Simulation summary

When Cu2V3 [#69] is calculated with r2SCAN, the volume is 13 Å³/atom.
We ran PBEsol on Fe6SiGe2 [P-62m] and found that its volume is 12 Å³/atom.